C15 PuRh2; PBEsol+SOC; net moment 1.4 μB/atom
Nb3CrAl2Ge2 (No. 156); r2SCAN (remark: not the ground state); net moment 0.5 μB/atom
LaMn2SiN (Cmcm), +1.5% uniaxial strain along [100]; MGGAC; net moment 0.0 μB/atom
CoNi (No. 129); HISS; net moment 1.3 μB/atom; vs experiment: CoNi (Fm-3m): saturation moment per atom = 1.2 μB (extrapolated to 0 K and infinite field, magnetic induction)